Computed values

Cl substitution for Al at the (101)[010] symmetric tilt GB in CuAl2 (θ phase), one Al atom replaced by solute per 0.92 nm² of GB, 1.9 Å from the boundary plane by DFT (r2SCAN) (remark: not checked against measurements; a lower structure of the clean boundary exists; the solute relaxes over 1 Å off that site) -> impurity segregation energy with respect to a substitutional lattice site in bulk CuAl2 (negative if bound) -0.39 eV